- ZrRu3B [Pm-3m, no. 221], same cell size and shape as TaRu3B: GGA-PBEsol resistivity at 300 K 9.3 μΩ cm
- Ti6GaSn2 [P-62m, no. 189]: r²SCAN resistivity at 300 K 55.8 μΩ cm
- MgAg2Sn [P4/mmm, no. 123]: GGA-PBEsol resistivity at 300 K 6.9 μΩ cm
- body-centered cubic tantalum: GGA-PBEsol resistivity at 300 K 12.6 μΩ cm [experiment: resistivity = 12.3 μΩ cm (298 K, electrical conductivity)]